First-principles data

At the transition-state theory on optB88-vdW//r²SCAN+rVV10 (no better than guessing on published processes) level, the initial uptake of MoO2Cl2 after the inhibitor butylphosphonic acid (100 Pa; a full layer wherever it stays) on bare Ru(0001) versus amorphous HfO2 with 6.7 OH per nm² (precursor at 10 Pa) (remark: r2SCAN+rVV10 missed its lab check on sticking probabilities; first steps on ideal surfaces, not a film's selectivity; one patch of a glass that a learned potential made; the limits are for a further step that takes 1 s or no time; this approach missed its lab check on selectivity; uptake on HfO2 is rough) shows a lower limit of log_10[R_uptake(Ru(0001))/R_uptake(HfO₂)] at 250 °C of -9.3 and a log10(uptake rate on Ru(0001) / uptake rate on HfO₂) at 250 °C, upper limit of 2.1.